Task: estimate the r²SCAN result for BaPd2Si (R-3m).
Answer: 5d-projected local density of states at the Fermi level per eV per barium atom 0.51, 4d-projected local density of states at the Fermi level per eV per palladium atom 0.28 and 3p-projected local density of states at the Fermi level per eV per silicon atom 0.72

Task: estimate the r²SCAN result for AuAsO3 (C2/m).
Answer: mean Bader basin volume V_Bader of Au 21.8 Å³, mean Bader basin volume V_Bader of As 6.1 Å³ and mean Bader basin volume V_Bader of O 12.1 Å³

Task: estimate the r²SCAN result for Cs4Mo3O20U3 (P1).
Answer: number of 4d electrons per molybdenum atom in filled states 3.4, centroid of the occupied Mo 4d PDOS (E_VBM = 0) -3.98 eV, number of 2p electrons per oxygen atom in filled states 4.6 and centroid of the occupied O 2p PDOS (E_VBM = 0) -2.27 eV

Task: estimate the r²SCAN result for K4OsO4 (I4/m).
Answer: E_coh (SOC) 3.98 eV/atom

Task: estimate the r2SCAN+U+rVV10 result for Cl6Cs2V (I4/mmm).
Answer: V–Cl nearest-neighbor distance 2.32 angstrom and Cs–Cl nearest-neighbor distance 3.56 angstrom

Task: estimate the r²SCAN result for AmF7Fr2 (C2/c).
Answer: Am–F nearest-neighbor distance 2.13 angstrom and Fr–F nearest-neighbor distance 3.01 angstrom

Task: estimate the r2SCAN+rVV10 result for As2La6Se3Sn (C2/m).
Answer: B0 68 GPa

Task: estimate the r²SCAN result for CdMgO4Pd (Imma).
Answer: splitting of the top two valence bands 0.00 eV